{"compound": "C15H16O2S2", "space_group": "No. 2", "method": "r²SCAN+rVV10", "electron density of states mass [m_e]": 7.7, "effective density of conduction states at 300 K [per cm³]": 5.4e+20, "distance to the next conduction band [eV]": 0.00, "hole mass [m_e]": 5.1, "hole density of states mass [m_e]": 5.1, "effective density of valence states at 300 K [per cm³]": 2.9e+20}
{"compound": "CoRh5", "space_group": "P4/mmm", "method": "r2SCAN", "net moment [μB/atom]": 0.00}
{"compound": "VMo3Ga2C2", "space_group": "No. 156", "method": "r2SCAN", "nearest neighbours (V–C) [Å]": 2.03, "nearest neighbours (Mo–C) [Å]": 2.11, "nearest neighbours (V–Ga) [Å]": 2.69, "nearest neighbours (Mo–Ga) [Å]": 2.74}
{"compound": "MnZrF6·5H2O", "space_group": "C2", "method": "HSE06", "calculated band gap [eV]": 5.73}
{"compound": "Ba3BiSb2O9", "space_group": "No. 164", "method": "r2SCAN", "states at the Fermi level [per eV per atom]": 0.19}
{"compound": "Ag3TcBr2Cl6", "space_group": "No. 12", "method": "HSE06", "calculated gap of one spin [eV]": 1.88}
{"compound": "SrPd4F12", "space_group": "No. 204", "method": "r2SCAN", "mean Bader charge (Sr) [e]": 1.74, "mean Bader charge (Pd) [e]": 1.49, "mean Bader charge (F) [e]": -0.64}
{"compound": "NaZnVCl6", "space_group": "No. 163", "method": "HSE06", "sizes of the largest moments within atomic spheres (V) [μB]": 1.76}
{"compound": "MoPd5Au4", "space_group": "No. 123", "method": "r2SCAN", "absorption of a small sphere in water (400 to 700 nm) [μm²/μm³]": 16, "absorption of a small sphere in water (700 to 1350 nm) [μm²/μm³]": 3.9}
{"compound": "LaAu3Al2", "space_group": "No. 65", "method": "r2SCAN", "interband ε2 (0.5 eV)": 35, "interband ε2 (0.75 eV)": 28, "interband ε2 (1 eV)": 19, "interband ε2 (1.25 eV)": 22, "interband ε2 (1.5 eV)": 20, "interband ε2 (2 eV)": 17}
{"compound": "CaAu4Zn9", "space_group": "No. 140", "method": "r2SCAN", "absorption of a small sphere in water (400 to 700 nm) [μm²/μm³]": 15, "absorption of a small sphere in water (700 to 1350 nm) [μm²/μm³]": 3.3}
{"compound": "Ca2Rh5GeSi2", "space_group": "P4/mbm", "method": "r2SCAN", "electrons per atom (filled shells, Rh 4d)": 8.6, "band centre from the Fermi level (filled shells, Rh 4d) [eV]": -2.74, "electrons per atom (filled shells, Ge 4s)": 1.5, "band centre from the Fermi level (filled shells, Ge 4s) [eV]": -9.15, "electrons per atom (filled shells, Ge 4p)": 2.9, "band centre from the Fermi level (filled shells, Ge 4p) [eV]": -3.53}